{"formula": "YPt₂(110)/AgAlTe₂(110)", "xc": "r2SCAN+rVV10", "shortest distance across the interface [Å]": 2.38, "interface dipole potential step ΔV [eV]": -0.178}
{"formula": "Cu(111)/Rb₂O(111)", "xc": "r2SCAN+rVV10", "shortest distance across the interface [Å]": 3.24, "interface dipole potential step ΔV [eV]": 3.09}